Calculated properties

formula  system  theory  remark  classical electron capture barrier at charge -3 from the configuration coordinate diagram [eV]  Eb (Marcus), electron capture, q = -3 [eV]  Marcus activation energy for hole capture by the defect in charge state -4 [eV]
ferroelectric orthorhombic HfO2  Hf monovacancy (V(Hf)), net spin moment: 1 μB for charge -3, 0 μB for charge -4, metastable defect configuration for charge -4  r2SCAN meta-GGA  one charge is never the lowest (negative U); such barriers missed their lab check, and real ones can be far lower  0.85  1.45  0.00